DFT results

Within HSE, trigonal Ba3Au2Zn2P4 (space group P-3m1) is found to have a density of states within about 0.4 eV of the Fermi level of 0.092 states/eV per atom.
rhombohedral MgNi4Ga3 (space group R-3m) was studied in GGA-PBEsol, where its energy of formation equals -0.4 eV per atom.
tetragonal In2O2Te (space group I4/mmm) was studied in r²SCAN, where its density of states within about 0.2 eV of the Fermi level equals 0.184 states/eV per atom.
Within TASK, orthorhombic Pb3ZrTiRuO9 (space group Amm2) is found to have a density of states within about 0.4 eV of the Fermi level of 0.112 states/eV per atom, a spin polarisation near the Fermi level of -92.20 % and a largest spin moment on one atom of 1.480 μB.
orthorhombic YAuOS (space group Cmme) was studied in HSE, where its lattice constant a equals 5.575 Å, its lattice constant b equals 5.604 Å, its lattice constant c equals 9.034 Å, its density equals 7.858 g/cm³, its mean distance to the nearest neighbour equals 2.317 Å and its shortest distance from Y to its first shell of neighbours equals 2.249 Å.
monoclinic SO3 (space group P21/c) (uniaxially strained by -1% along [001]) was studied in r²SCAN+D3(BJ), where its longest distance from S to its first shell of neighbours equals 1.401 Å and its mean transverse strain equals 0.128 %.
Within optB88-vdW, rhombohedral TiGaBr6 (space group R-3) is found to have a density of states within about 0.2 eV of the Fermi level of 0.339 states/eV per atom.
Within optB88-vdW, a two-dimensional structure of SnO2 is found to have a mean electron mass of 0.33 electron masses.
rhombohedral MgV2ZrO6 (space group R3) (moments aligned ferromagnetically) was studied in GGA-PBEsol, where its net moment equals 0.4 μB per atom.
Within MS-PBEl, orthorhombic MgTiPd4 (space group Cmmm) is found to have a volume of 15 Å³ per atom.
orthorhombic HfMnCoPt (space group Pmmm) (-1% (001) biaxial strain) was studied in optB86b-vdW, where its net moment equals 0.9 μB per atom.
Experiment gives unstrained SiC (α, P63mc) an electron mass of 0.6 m_e (averaged effective mass). 8H-SiC (-1.6% (11-20) biaxial strain) was studied in HSE, where its mean electron mass equals 0.37 electron masses.